Calculated properties

compound, space group, system, method, Bader charge of the Au atom in charge state +2 [e], Bader charge of the Au atom in charge state -1 [e], Bader charge of the Au atom in charge state -2 [e]
Al7BN8, Cm, "Au on B's site, an ordered alloy", r²SCAN, 0.81, 0.35, 0.06